First-principles data

r2SCAN+U run on PrCrTeO₆ in P3̄1c finished: absolute local spin moment on Cr with SOC included and 4f moments omitted = 2.43 μB
DFT (r2SCAN) run on TmAcNpO₆ in P3̄1c finished: absolute local spin moment on Np with SOC included and 4f moments omitted = 0.97 μB, total spin moment without the 4f contribution (with SOC) = 0.94 μB per formula unit
r2SCAN+rVV10 run on Tl₃Sm₃NpS₈ in R3̄m finished: absolute local spin moment on Np with SOC included and 4f moments omitted = 2.80 μB
r2SCAN+rVV10 run on K2Tb2US6 in C2/m finished: absolute local spin moment on U with SOC included and 4f moments omitted = 1.80 μB
r2SCAN+rVV10 run on Cs₂Dy₂NpS₆ in C2/m finished: absolute local spin moment on Np with SOC included and 4f moments omitted = 2.80 μB
DFT (r2SCAN) run on Sm₂Cu(SO₄)₂(TeO₃)₂ in P1̄ finished: absolute local spin moment on Cu with SOC included and 4f moments omitted = 0.68 μB
r2SCAN+rVV10 run on Rb₃Er₃PaS₈ in R3̄m finished: absolute local spin moment on Pa with SOC included and 4f moments omitted = 0.87 μB
r2SCAN+rVV10 run on Tb₆FeSb₂ in P6̄2m finished: absolute local spin moment on Tb with SOC included and 4f moments omitted = 0.20 μB, absolute local spin moment on Fe with SOC included and 4f moments omitted = 2.66 μB, total spin moment without the 4f contribution (with SOC) = 0.56 μB per formula unit
r2SCAN+U run on Ba₃Ho₂Cu₂PtO₁₀ in C2/m finished: absolute local spin moment on Cu with SOC included and 4f moments omitted = 0.67 μB